DFT results

At the r2SCAN+rVV10 level, a (311) slab of magnesium cadmium arsenide MgCdAs<sub>4</sub> in F222 (remark: may be polar) shows a surface energy of 0.73 J/m2.
At the DFT-r2SCAN level, the lutetium palladium antimonide Lu<sub>3</sub>Pd<sub>8</sub>Sb<sub>4</sub> in Fm-3m shows a shear modulus of 31 GPa and a Young's modulus of 87 GPa.
According to DFT-r2SCAN, a (310) slab of Hf<sub>2</sub>GeN<sub>4</sub> in Fd-3m has a surface energy of 1.67 J/m2.
At the r2SCAN+rVV10 level, Y<sub>2</sub>Bi<sub>12</sub>O<sub>26</sub>Te<sub>6</sub>S in Fmm2 shows a density of 8.05 g/cm³, an energy above competing phases of 37 meV/atom and a cohesive energy of 4.30 eV/atom.
According to r2SCAN, of the electrons alone, at long wavelengths, NaAgIn2O4 in P63/mmc has a birefringence of 0.184 and a refractive index of 2.085.
According to DFT-r2SCAN, the lithium calcium nitride Li<sub>3</sub>Ca<sub>2</sub>N<sub>2</sub> in R-3m has a density of 1.87 g/cm³, an energy above competing phases of 83 meV/atom, a cohesive energy of 3.22 eV/atom and a states at Fermi level of 0.12 per eV per atom.
At the DFT-r2SCAN level, CaTaN2 in P63/mmc (remark: the magnetic order is undecided) shows a magnetic moment of 0.15 μB/atom.
According to r2SCAN+rVV10, In<sub>6</sub>Cd<sub>7</sub>Si<sub>4</sub>As<sub>16</sub> in I-43m has a magnetic moment of 0.00 μB/atom.
At the DFT-r2SCAN level, PtGa2GeS4 in P1 shows a formation energy of -0.67 eV/atom.
According to DFT-r2SCAN, the manganese iron boride Mn<sub>2</sub>FeB<sub>4</sub> in Immm has a shear modulus of 155 GPa and a Young's modulus of 370 GPa.
At the DFT-PBEsol level, GaRbSi7Te12 in P1 shows a volume of 44.2 Å³/atom.
At the anisotropic Eliashberg theory in r2SCAN level, the zirconium zinc oxide Zr<sub>4</sub>Zn<sub>2</sub>O in C2/m shows a superconducting temperature by anisotropic Eliashberg theory in r2SCAN, with any correction for spin-orbit coupling of 6.6 K.
According to DFT-r2SCAN, Si<sub>2</sub>B<sub>3</sub>O<sub>6</sub>N in R32 has a shear modulus of 50 GPa and a Young's modulus of 125 GPa.
At the DFT-r2SCAN level, Ba7Bi6InO21 in R-3 shows a shear modulus of 68 GPa and a Young's modulus of 172 GPa.
According to DFT-PBEsol, LaAg<sub>4</sub>Cd<sub>8</sub> intermetallic in I4/mcm has a formation energy of -0.13 eV/atom.
At the DFT-r2SCAN level, CaCuZn<sub>2</sub> intermetallic in Cmcm shows a resistivity at 300 K of a square wire 8 nm wide in r2SCAN of 18.8 μΩ cm.
According to DFT-r2SCAN, a (10-10) slab of ScZr<sub>7</sub>Ru intermetallic in R3 has a surface energy of 1.66 J/m2.
At the DFT-PBEsol level, CaAu<sub>6</sub>Bi<sub>2</sub> intermetallic in P-3m1 shows a density of 14.08 g/cm³, an energy above competing phases of 117 meV/atom and a states at Fermi level of 0.42 per eV per atom.
According to r2SCAN+rVV10, BiInS in C2/m has a density of 6.59 g/cm³, an energy above competing phases of 50 meV/atom and a cohesive energy of 3.18 eV/atom.
At the G0W0 from r2SCAN level, PtAu<sub>4</sub> intermetallic in I4/mmm shows a lifetime of electrons at 2 eV by G0W0 of 11.4 fs, an inelastic mean free path of electrons at 2 eV by G0W0 of 16.0 nm, an inelastic mean free path of electrons at 5 eV by G0W0 of 3.7 nm, a lifetime of holes at 2 eV by G0W0 of 6.2 fs and an inelastic mean free path of holes at 2 eV by G0W0 of 2.2 nm.
According to r2SCAN+rVV10, ZnAlNOF6 in C2/m has a density of 3.17 g/cm³, an energy above competing phases of 3 meV/atom and a cohesive energy of 4.34 eV/atom.
According to Boltzmann equation in r2SCAN+U, the copper scandium oxide Cu<sub>2</sub>ScO<sub>4</sub> in C2/c (remark: without scattering by spins) has a ratio of the best direction's lattice thermal conductivity to the worst's at 300 K by the Boltzmann equation in r2SCAN+U of 1.39, a lattice thermal conductivity in its worst direction at 300 K by the Boltzmann equation in r2SCAN+U of 11.42 W/(m K) and a mean lattice thermal conductivity in r2SCAN+U at 300 K of 13.24 W/(m K).
At the AMSET without the carriers' screening of phonons (r2SCAN's bands fitted to HSE06's, with spin-orbit coupling) level, GaGe<sub>2</sub>SbTe<sub>6</sub> in R3 (temperature: 600, bands: hse06, carriers: holes, doping: 19) shows a share of polar phonons in the pure crystal's scattering of holes at 600 K of 84 %, a rate at which polar phonons scatter holes in the pure crystal at 600 K of 124.6 per ps, a conductivity with 10¹⁹ holes per cm³ at 600 K by AMSET of 21 S/cm and a Seebeck coefficient with 10¹⁹ holes per cm³ at 600 K by AMSET of 480 μV/K.
At the r2SCAN+rVV10 level, RePbO<sub>3</sub>F<sub>3</sub> in R3 shows a density of 7.79 g/cm³, an energy above competing phases of -32 meV/atom and a cohesive energy of 4.96 eV/atom.